Calculated properties

## crystalline AlP (F-43m) containing 6.25 Te_P impurities per hundred P sites (1.5×10²¹ cm⁻³), periodic dopants in charge state q = 0, undoped lattice parameters from r2SCAN, w/o SOC
LAK on r2SCAN geometries results
remark: not checked against measurements
energy shift of the top of the valence band on doping, with the cores of the host atoms lined up: -0.065 eV
valence-band-edge spectral weight after doping: 99 %
fraction of the valence band edge state on tellurium: 8.4 %
CBM energy of the doped crystal relative to the pristine CBM, after alignment at the host cores: -0.110 eV
unfolded weight at the conduction band edge Ec: 99 %
Te character of the CBM: 4.3 %

## Ir(111) (clean), band of the C-H stretch of CH3 bonded to N (the lower in wavenumber of 2 such; 3 modes per cell) at the reacting site after the step Ti(NMe2)4 → Ti(NMe2)3* + NMe2*, A_cell = 1.0 nm²
r2SCAN+rVV10 results
remark: the product may have lower forms
bond length averaged over the stretching bonds: 1.103 Å
Cartesian spring constant between the bonded atoms along the internuclear axis: 26.5 eV/Å²

## OH-terminated anatase TiO₂(001) (4.7 terminal OH nm⁻²), C atom (in C3H6O; bonded to 3 H and C; one of 2 alike) of reacted acetone (turned into C3H7O2 (with OH from the slab, on Ti)), adsorbed at a surface density of 0.78 × 10¹⁴ per cm²
r2SCAN on r2SCAN+rVV10 geometries results
remark: the real surface's full reconstruction is left out; other products may be lower
Bader atomic charge q(C) in the electronic ground state: 0.00 e
final-state Bader charge of C, including the core-hole charge: -1.11 e
Bader electrons gained by the adsorbate upon core-hole creation (overestimates the charge transfer): 0.21
initial-state ΔBE(C 1s) range across like atoms (max − min): 0.09 eV

## Ti(OiPr)4 adsorbed on bare Pt(111), coverage 0.60 per nm², intact
r2SCAN+rVV10 results
remark: the program warned about an electronic state
adsorbate charge state from Bader charge analysis (net charge, electron gain negative): 0.23 e
work function change upon adsorption: -1.07 eV

## clean La₂O₃(0001) (hexagonal polymorph), etch step *La + *OH + HBr(g) → *La-Br + H2O(g) (HBr turning OH into H2O; once the site has reacted with 1 HBr), 1.20 nm² slab model
r2SCAN+rVV10 results
remark: not checked against measurements; other bonds change too
reaction energy from separated reactants to separated products at the most favorable site found: -0.69 eV

## orthorhombic Mo₂C (molybdenum hemicarbide) (Pbcn), diffusion of interstitial Be, lattice constants a < c < b
r2SCAN meta-GGA results
net Bader charge of the Be atom in the transition state: 1.47 e
m_Be at the TS: 0 Bohr magnetons
defect relaxation volume in the saddle-point configuration: 7.9 Å³
nearest beryllium-carbon distance at the transition state: 1.80 Å
nearest beryllium-molybdenum distance at the transition state: 2.11 Å

## bare diamond(100), with symmetric dimers (2×1), surface C atom (bonded to 3 C, and to O of the adsorbate; 0.1 Å above the adsorbate-free surface's top heavy atom) beside reacted EtOH (split into C2H5O (on C) and H (on C)), adsorbed at a surface density of 0.99 × 10¹⁴ per cm²
PBEsol ΔSCF on r2SCAN+rVV10 geometries results
remark: other products may be lower
EB(C 1s) (adsorbate-free surface E_vac = 0, calibrated to one experimental line): 292.01 eV
C 1s CLS relative to the substrate component: 0.95 eV

## Ba-doped rock-salt SrO (8 Ba replacing Sr in 16 formula units), single quasirandom atomic arrangement, relaxed to σij = 0
DFT-LDA results
remark: not checked against measurements
total energy minus that of 0.5 rock-salt SrO + 0.5 rock-salt BaO: 57.5 meV per formula unit